Task: estimate the RPBE//rev-vdW-DF2 result for the reaction SiHCl3* → SiHCl2* + Cl* on Si-terminated tetragonal MoSi2(112) precovered with 8.1 CO per nm² (lateral cell area: 1.24 nm²) (remark: the surface itself rearranges; the layer rearranges into a lower form than its reference; an adsorbed state may be short-lived; the layer has a lower arrangement that the search missed; the barrier may be too high, as the path starts above the reactants' lowest state; counts from the reactant's rearranged layer; the top may be too high, as its layer is in a higher form than the reactant's; may include a further rebuilding of the surface; a lower path, on which other bonds change too, may exist; the reactant is unbound in this method, so this means little).
Answer: reaction barrier measured from the adsorbed reactant 1.28 eV

Q: What does HSE06 (relaxed in HSE06) give for a single H2O inserted into amorphous In-Ga-Zn oxide (1:4:1 cation ratio) as an intact molecule or an OH pair (at a site beside a void where it rests at charge 0 as two hydroxyls, with O bonded to Zn at 2.01 Å, Zn at 2.08 Å, In at 2.17 Å, and O bonded to Ga at 1.98 Å, Ga at 1.98 Å) (remark: a learned potential made the glass; not checked against measurements, and a related check on crystals missed; one site in one model)?
A: The energy of two hydroxyls relative to the intact molecule is -0.11 eV.

Task: estimate the DD-PBE0 on HSE06 geometries result for a substitutional C impurity at the P site next to a substitutional C impurity at the P site (C_P–C_P) in zinc-blende indium monophosphide (No. 216) (charge +1, spin 1/2, about Cs symmetry, nucleus: In with 3 P at 2.55 to 2.60 Å, with the most spin, mean of 2 alike) (remark: this charge is never the stable one; the isotropic part lacks core polarization).
Answer: isotropic hyperfine coupling constant a_iso for ¹¹⁵In 946 MHz and axial hyperfine parameter b for indium-115 (with A∥ = a + 2b) 47.6 MHz

Task: estimate the HSE result for oxygen interstitial near the interface between orthorhombic Hf0.5Zr0.5O2(100) and amorphous SiO2 (0.4 Å into the orthorhombic Hf0.5Zr0.5O2 from interface 2, bonded to 1 Hf + 1 Si + 1 Zr at charge +2, bonded to 1 Hf + 1 Si + 1 Zr at charge -2) (remark: one site in one model; its rebonding leaves an atom further out short of a bond; the defect moves or rebonds away from this site; its depth differs with its charge; this method missed its lab check).
Answer: E(+2/+1) − Ev, orthorhombic Hf0.5Zr0.5O2 1.20 eV, (+2/+1) charge transition level relative to the o-Hf0.5Zr0.5O2 CBM, measured downward 4.36 eV, Et − Ev (+2/+1), a-SiO2 1.65 eV and Ec − E(+2/+1), amorphous SiO2 5.82 eV

Task: estimate the PBE0-D3(BJ)//ωB97X-D3(BJ) result for the gas-phase dissociation MnCp(CO)(PF3) → Mn(CO)(PF3) + Cp (remark: not checked against measurements; a ground state's spin is unsure).
Answer: BDE at 0 K 3.60 eV

Task: estimate the r²SCAN ΔSCF on r²SCAN+rVV10 geometries result for an F atom (bonded to W, and to Hf of the surface) of intact adsorbed WF6 on fluorinated monoclinic HfO2(-111) with a surface F density of 18.3 × 10¹⁴ cm⁻² (areal coverage of 0.76 per square nanometer) (remark: its lab check passed, but had no case like this; the surface is metastable, as it has a lower form; a bond of the surface opens).
Answer: binding energy Eb of the fluorine 1s level with respect to the vacuum level of the surface without adsorbates (calibrated to one measured line) 693.43 eV

Task: estimate the rev-vdW-DF2 result for Ni(EtCp)2 adsorbed on Ni/Si-terminated NiSi(010) (axes b < a < c) (remark: this method missed its lab check on binding energies).
Answer: Gibbs free energy change on adsorption (harmonic) at 200 °C and 10 Pa -0.75 eV, Gibbs free energy change on adsorption (harmonic) at 300 °C and 10 Pa -0.41 eV and Gibbs free energy change on adsorption (harmonic) at 400 °C and 10 Pa -0.08 eV

Q: What does r²SCAN on HSE06 geometries give for a substitutional Ti impurity at the Ga site next to a native O interstitial (Ti_Ga–O_i) in β-gallium sesquioxide (No. 12) (charge 0, spin 1/2, on the Ga site with 6 O at a mean 2.00 Å, about C1 symmetry, nucleus: Ti with 7 O at 1.92 to 2.22 Å, part of the defect, 1.93 Å from the atom with the most spin) (remark: this charge is never the stable one)?
A: The integrated spin magnetization in the atom's Voronoi volume is -0.022 electrons.

Task: estimate the HSE06 on r²SCAN+rVV10 geometries result for a slab model of the orthorhombic Pca21 ZrO2 (100) surface (free-standing, 6 cation layers) (in-plane variable-cell relaxation, area A taken as cut, bare surfaces, polar axis ∥ [001]) (remark: not checked against measurements; the film left that phase as it relaxed, and what it became depends on the search).
Answer: surface excess energy per unit area relative to the parent crystal, averaged over both sides 0.802 J m⁻² and energy difference E − Em (m: bulk monoclinic P21/c phase) 277.3 meV per cation

Task: estimate the TASK result for O-site N near the a-Al2O3/a-InGa3Zn2O8 interface (a-Al2O3 side, 5.2 Å from interface 1, site with 4 Al nearest neighbors) (remark: one site in one model; shallow levels aren't counted; includes a wider rearrangement of the stack; a more oxidized form may be more stable).
Answer: q(EF = E_VBM), a-InGa3Zn2O8 5 e and equilibrium charge state at EF = EC in a-InGa3Zn2O8 -1 e

Q: What does HSE06 on r²SCAN geometries give for an O atom (bonded to 3 In; 3.72 Å from the defect) at an O vacancy with one H 3.4 Å away (charge -1; as H on metal; the missing O was bonded to 2 In, 1 Ga and 1 Zn; the metals nearest to the vacant site are In at 1.9 Å, In at 1.9 Å, In at 2.5 Å, Zn at 2.5 Å and Ga at 3.3 Å) in amorphous indium gallium zinc oxide with an atomic ratio of In:Ga:Zn = 3:1:1 (remark: such values missed their lab check; a learned potential made the glass; metals trap two of the electrons, and in HSE06 such forms are almost never as stable as charge +1)?
A: The ¹⁷O quadrupolar coupling constant C_Q is 5.42 MHz.

Q: What does ωB97M-V//r²SCAN+rVV10 give for OH on bare TiO2 anatase (001) (non-dissociative adsorption, θ = 0.78 nm⁻²) (remark: not checked against measurements; the real surface's reconstruction is left out; the surface is metastable, as it has a lower form; a bond of the surface opens)?
A: The adsorption energy (negative if bound) is -2.22 eV.

Q: What does HISS give for interstitial O near the interface of amorphous ZrO2 on amorphous Al2O3 (2.6 Å into the amorphous Al2O3 from interface 2, bonded to 2 Al + 1 O at charge +2, bonded to 3 Al at charge -2) (remark: one site in one model; a metastable level in HSE06; the defect moves or rebonds away from this site; not converged with the cell's size; its depth differs with its charge; the same calculation in HSE06 missed its lab check)?
A: The Et − Ev (-1/-2), a-ZrO2 is 2.22 eV.

Task: estimate the HSE result for the oxygen vacancy near the interface between Al2O3 and In-terminated InP(001) (0.7 Å into the amorphous Al2O3 from interface 2, the lower cation-terminated (001) face of InP against Al2O3, at a site bonded to 2 Al + 1 In) (remark: one site in one model).
Answer: total spin moment in charge state +2 0.00 μB and shortest Al-In distance across the vacancy in charge state +2 3.46 Å

Task: estimate the binary-encounter-Bethe (BEB) theory on G0W0 levels//ωB97X-D3(BJ) result for gaseous SiOI2 (name: diiodooxosilicon) (remark: this method missed its lab check).
Answer: total electron-impact ionization cross section at the peak 14.4 Å²

Q: What does transition-state theory on RPBE//r²SCAN+rVV10 give for the reaction Si2Cl6(g) → Si2Cl5* + Cl* (dissociative adsorption) at the two atoms of one dimer (bare Si and bare Si) on (2×1)-reconstructed Si(001) slab with the remaining surface sites capped by Cl atoms (lateral cell size 2.36 nm²) (remark: r2SCAN+rVV10 missed its lab check on barriers)?
A: The common logarithm of the reaction rate in s⁻¹ per open site under 1 Torr of reactant gas at 400 °C is -8.9, the common logarithm of the reaction rate in s⁻¹ per open site under 1 Torr of reactant gas at 600 °C is -6.8, the common logarithm of the reaction rate in s⁻¹ per open site under 1 Torr of reactant gas at 800 °C is -5.4 and the common logarithm of the reaction rate in s⁻¹ per open site under 1 Torr of reactant gas at 1000 °C is -4.4.

Task: estimate the r²SCAN+rVV10 result for S/Au(100) (single adatom).
Answer: d(ad–Au), shortest, most stable site 2.50 Å, adsorption height at the most stable site, measured from the clean surface's topmost atom 1.35 Å, Bader charge at the most stable site -0.37 e and unsigned Hirshfeld spin moment of the adatom in its ground-state adsorption site 0.00 μB

Task: estimate the r²SCAN-D4/SMD//B3LYP-D4 with no outer waters and a literature proton hydration energy result for the reaction [Ba(C2H6O7P2)(H2O)7](aq) ⇌ [Ba(C2H5O7P2)(H2O)6]⁻(aq) + H2O + H⁺(aq) (ligand, in any protonation state: 1-hydroxyethane-1,1-diphosphonate) (remark: the same calculation in ωB97M-V/SMD missed its lab check; the method's mean absolute error on like measurements is 4.0 log units).
Answer: pKa (25 °C) 9.0

Q: What does r²SCAN ΔSCF on r²SCAN+rVV10 geometries give for a surface Al atom (bonded to 9 Al, and to Mo of the adsorbate; 0.1 Å below the adsorbate-free surface's top heavy atom) beside intact adsorbed MoCl5 on bare Al(111) (coverage 0.91 per nm²) (remark: its lab check passed, but had no case like this; may be in another magnetic state)?
A: The Al 2p3/2 BE (vs. EF, one-point calibration to experiment) is 70.85 eV, the Al 2p3/2 core-level shift with respect to the substrate line is -1.80 eV, the Al 2p3/2 XPS shift due to initial-state effects, measured from the substrate's own peak is -0.52 eV and the final-state relaxation term in BE(Al 2p3/2) − BE(substrate Al 2p3/2) is -1.28 eV.

Task: estimate the G0W0@ωB97X-D3(BJ)//ωB97X-D3(BJ) result for gaseous LaMe3 (name: trimethyllanthanum) (remark: not checked against measurements).
Answer: IE of occupied level 1, numbered from the top with degenerate levels merged 8.3 eV, IE of occupied level 2, numbered from the top with degenerate levels merged 12.7 eV, IE of occupied level 3, numbered from the top with degenerate levels merged 12.9 eV, IE of occupied level 4, numbered from the top with degenerate levels merged 20.4 eV and IE of occupied level 5, numbered from the top with degenerate levels merged 25.2 eV

Q: What does harmonic transition-state theory on optB88-vdW//rev-vdW-DF2 give for HCOOH(a) → HCO(a) + OH(a) on iodine-precovered molybdenum (110) at 5.3 I nm⁻² (lateral cell area: 1.12 nm²) (remark: the same calculation in rev-vdW-DF2 missed its lab check on clean surfaces' barriers; the layer rearranges into a higher form than its reference, and a lower one may exist; any barrier to entering the layer is left out)?
A: The log10 of the reactive sticking probability at 300 °C, assuming no blocking by the layer is -0.2.

Q: What does harmonic transition-state theory on r²SCAN+rVV10//rev-vdW-DF2 give for the elementary step AlHCl2* + * → AlCl2* + H* on NiAl(100) with Al termination (remark: the same calculation in rev-vdW-DF2 missed its lab check on barriers)?
A: The log10 of the forward rate coefficient in s⁻¹ at 200 °C is 8.4, the log10 of the forward rate coefficient in s⁻¹ at 300 °C is 9.2, the log10 of the forward rate coefficient in s⁻¹ at 400 °C is 9.8, the log10(k_rev/s⁻¹) at 300 °C, per site at unit coverages is 8.8 and the reactive sticking coefficient at 300 °C (log10) is 0.0.

Q: What does rev-vdW-DF2 give for O diffusion into the Si-terminated Mo3Si(110) surface (O coverage 10.3 nm⁻² (7 per cell), least strongly bound atom, lowest-energy subsurface site at depth ≤ 2.15 Å → lowest-energy site at depth 2.15–4.3 Å, others stay on the surface) (remark: not checked against measurements; metastable, as a structure with another adatom moved lies over 1 eV lower; not the effective barrier, as the route passes a lower minimum that would trap the atom)?
A: The saddle-point energy relative to the initial site, ZPE not included is 1.38 eV.

Q: What does r²SCAN+rVV10 give for F adsorbed on clean Ag(111), coverage 13.9 nm⁻² (A = 0.86 nm² per surface cell) (remark: a rebuilt layer, which a real surface needn't reach; from a provisional projection)?
A: The pre-modification mean ICOHP of intact back bonds to Ag for lifted surface Ag coordinated by 3 added F is -0.62 eV and the average ICOHP per intact back bond to Ag on the modified surface (raised surface Ag coordinated by 3 added F) is -0.53 eV.